First-principles data

SnSiC2 (R3m) | HSE06@PBE | theoretical band gap E$_g$: 1.7 eV
Cs$_2$PbCdBrCl$_5$ (Pmmm) | LDA | theoretical band gap E$_g$: 1.1 eV
Fe$_4$MnCo$_2$Pt (P4/mmm) | r2SCAN | theoretical band gap E$_g$: 0.0 eV
BiSbTe$_3$ (P2/m), 2D form, layer number N = 1 | PBE | theoretical band gap E$_g$: 0.9 eV